First-principles data

Crystal & Space group & Method & Remark & Result \\
\hline
Ga2CaSr & Amm2, No. 38 & optB88-vdW & doubtful: it includes the strain energy of another functional's geometry & E_form -0.5 eV atom⁻¹ \\
InPdCa2 & P4/mmm, No. 123 & PET-OMat-S (machine-learned potential) & doubtful: it relaxed to a cell whose proportions differ from the given one's by over 8%; without LO-TO splitting & highest phonon wavenumber at q = 0 (without LO–TO splitting) 224 cm⁻¹ \\
AlCsS2 & C2/c, No. 15 & DFT-r2SCAN & - & mean electronic dielectric constant ε∞ 3.254; static refractive index n(0) averaged over directions 1.804 \\
Ti2ZrScSb2 & I4mm, No. 107 & DFT-PBEsol & - & density of electronic states g(E) within roughly 0.2 eV on either side of the Fermi level 0.816 states/eV per atom; Hill-averaged shear modulus GH 56.26 GPa; VRH-averaged elastic modulus E 144.8 GPa; second-order elastic constant C11 153.2 GPa; second-order elastic constant C12 94.97 GPa; second-order elastic constant C13 80.70 GPa \\